Calculated properties

Formula  Symmetry  System  Method  Result
chalcopyrite ZnGeAs₂  -  (110)-plane biaxial strain: +1.2%  PET-OMat-S (machine-learned potential)  minimum optical phonon frequency ω_min at the Γ point (imaginary modes negative) 73.40 1/cm
KTe (potassium telluride)  P6₃/mmc  -  LDA  minimum optical phonon frequency ω_min at the Γ point (imaginary modes negative) 33.85 1/cm
RbO₂Cl  Cmcm  (001)-plane biaxial strain: -1%  r²SCAN  minimum optical phonon frequency ω_min at the Γ point (imaginary modes negative) 26.95 1/cm; mean electronic dielectric constant ε∞ 2.477; directionally averaged long-wavelength refractive index 1.574
NiAuTe (nickel gold telluride)  P4/nmm  -  PBEsol  minimum optical phonon frequency ω_min at the Γ point (imaginary modes negative) 35.99 1/cm; ρab (phonon-limited, 300 K) 40.39 micro-ohm cm; phonon contribution to the c-axis resistivity at room temperature 39.93 micro-ohm cm; λep 0.670; electron mean free path at room temperature 3.437 nm